Simulation summary

At the r2SCAN level, a neutral vacant W site in NbW (space group P4/nmm) (calculated in a cell of 32 atoms) shows a mean outward shift of the defect site's first shell of neighbours of -0.057 Å and a largest shift of a host atom of 0.094 Å.

According to r2SCAN, a neutral vacant Nb site in NbMo4Pt2Cu (space group P-4m2) (calculated in a cell of 32 atoms) has a mean outward shift of the defect site's first shell of neighbours of -0.027 Å and a largest shift of a host atom of 0.200 Å.

According to r2SCAN, a neutral vacant Be site (site 2 of 3) in Be12Au (space group I4/mmm) (calculated in a cell of 52 atoms) has a mean outward shift of the defect site's first shell of neighbours of -0.005 Å and a largest shift of a host atom of 0.239 Å.

At the r2SCAN level, a neutral Au-on-Ge antisite (site 2 of 3) in Ca2Ir3AuGe4 (space group P-4m2) (30-atom cell) shows a mean outward shift of the defect site's first shell of neighbours of 0.150 Å and a largest shift of a host atom of 0.154 Å.

According to r2SCAN, a neutral Ru-on-Cr antisite in CrRu2Co (space group P4/mmm) (32-atom cell) (remark: doubtful) has a mean outward shift of the defect site's first shell of neighbours of 0.001 Å and a largest shift of a host atom of 0.018 Å.

According to HSE06, a neutral Mg-on-Zn antisite (site 1 of 4) in MgHgZn4S6 (space group P3m1) (36-atom cell) has a mean outward shift of the defect site's first shell of neighbours of 0.068 Å and a largest shift of a host atom of 0.070 Å.

According to PBEsol, a neutral Pu antisite on the In site in Pu2Ni2In (space group P4/mbm) (calculated in a cell of 30 atoms) (remark: not the ground state) has a mean outward shift of the defect site's first shell of neighbours of 0.055 Å and a largest shift of a host atom of 0.055 Å.

At the r2SCAN level, a neutral vacant Si site (site 2 of 3) in Zr2Pt3NiSi4 (space group P-4m2) (calculated in a cell of 40 atoms) shows a mean outward shift of the defect site's first shell of neighbours of -0.019 Å and a largest shift of a host atom of 0.052 Å.

At the r2SCAN level, a neutral vacant Nb site in Nb6MoSn (space group Pm-3) (calculated in a cell of 32 atoms) shows a mean outward shift of the defect site's first shell of neighbours of -0.013 Å and a largest shift of a host atom of 0.158 Å.

At the r2SCAN level, a neutral Se vacancy (site 2 of 4) in MgPbSn4Se6 (space group P2/m) (24-atom cell) shows a mean outward shift of the defect site's first shell of neighbours of -0.095 Å and a largest shift of a host atom of 0.381 Å.

According to r2SCAN, a neutral vacant Cu site (site 3 of 3) in Cu3Zn (space group C2/m) (calculated in a cell of 32 atoms) has a mean outward shift of the defect site's first shell of neighbours of -0.026 Å and a largest shift of a host atom of 0.074 Å.

At the r2SCAN level, a neutral Ta-on-W antisite (8-fold site) in TaW2Mo (space group P4mm) (32-atom cell) shows a mean outward shift of the defect site's first shell of neighbours of 0.019 Å and a largest shift of a host atom of 0.019 Å.